Simulation summary

KGdThTe6 (space group Imm2) by r2SCAN meta-GGA => volume per atom 36.3 Å^3/atom